Formula & Space group & Method & Calculated bandgap energy [eV] \\
\hline
In1 Ir3 V2 & P4/mmm & HISS & 0.00 \\